Computed values

According to rev-vdW-DF2, S in place of one Ta atom 0.6 Å below the N-terminated ε-TaN(10-11) surface (S relaxes off the site) (remark: metastable, as the impurity lies over 1 eV lower away from the site) has a height of S relative to the top atomic plane of the clean surface of 0.66 Å, a distance of S from the ideal lattice position of 1.85 Å, a S–N nearest-neighbour distance of 1.74 Å, a S–Ta nearest-neighbour distance of 2.51 Å, a Bader net atomic charge Q(S) of -0.13 e and a maximum displacement of the host atoms of 0.25 Å.